[HSE] Cu₄CoSn₂S₇ (C2, monoclinic) (remark: not the ground state): calculated E_g = 1.15 eV
[HSE] GaSbO₄ (Pnc2, orthorhombic): calculated E_g = 3.15 eV
[HSE] Sr₈S₂TeSe₅ (Immm, orthorhombic): calculated E_g = 2.92 eV
[SOGGA] Sr₄ZnIn(110) surface (P4/mmm, tetragonal), 5.6 Å thick film: calculated E_g = 0.00 eV
[r²SCAN] AuCuF6 (P21/c), (010) surface, 5.5 Å film: calculated E_g = 0.50 eV
[r²SCAN] Mo2Ir3Pt3 (Pm): calculated E_g = 0.00 eV
[HISS] Y₃ZnGa₃Ge₂ (P6̄2m, hexagonal): calculated E_g = 0.00 eV
[vdW-DF-cx] InTaO₄(001) surface (C2/m, monoclinic), 6.6 Å thick film: calculated E_g = 2.09 eV
[HSEsol] ordered Ba₀.₅Sr₀.₅, film, in (101̄0) orientation,, ~11 Å thick: calculated E_g = 0.00 eV
[HISS] Tl₅BiTe₄(010) surface (C2/m, monoclinic), 9.0 Å thick film: calculated E_g = 1.23 eV
[HISS] ScSeS(100) surface (P1̄, triclinic), 11.2 Å thick film (remark: doubtful: the k-mesh, or the interpolation on it, may be too coarse): calculated E_g = 1.61 eV
[HSE] quartz-type GeO₂: calculated E_g = 5.54 eV [experimental value: band gap = 6.6 eV (hexagonal, quartz type)]
[HSE] Ba₃SrIn₄P₄ (I4mm, tetragonal): calculated E_g = 0.00 eV
[sX-LDA] MgF2 (Pbcn): calculated E_g = 9.56 eV [experimental value: MgF2 (P42/mnm): band gap = 12.2 eV]
[rev-vdW-DF2] Hf₂ZrS₃Se₃ (P31m, trigonal), nanosheet, 2L: calculated E_g = 0.73 eV
[HSE03] Ru₃Rh₂CoAl₆(001) surface (Immm, orthorhombic), 6.3 Å thick film: calculated E_g = 0.00 eV
[HSE] TlF, film, in (010) orientation,, thickness ~9 Å, K replacing the outermost Tl atoms: calculated E_g = 4.52 eV
[HSE] SrMgCu2Zn2 (P-3m1): calculated E_g = 0.00 eV
[HSE12+SOC] AgAuCu2In8 (I4/mmm): calculated E_g = 0.00 eV
[HSE12] SiSbSe₃ (R3̄, rhombohedral): calculated E_g = 1.18 eV
[HSE] Ir4Pt4Cu3Ni3 (P1): calculated E_g = 0.00 eV
[r²SCAN] Mn₂Ga₃(100) surface (P4/m, tetragonal), 9.0 Å thick film: calculated E_g = 0.00 eV
[HISS] Ti₃VC₂N₂ (Cm, monoclinic): calculated E_g = 0.00 eV
[DFT-LDA] CsK₂Br₃ (P3̄m1, trigonal): calculated E_g = 3.92 eV